Calculated properties

| Formula | Space group | Theory | Elastic tensor component C45 [GPa] | Elastic tensor component C46 [GPa] | Elastic tensor component C56 [GPa] |
|---|---|---|---|---|---|
| Cu7V6O19 | P-1 | r2SCAN+U | 11.9 | 6.4 | -2.2 |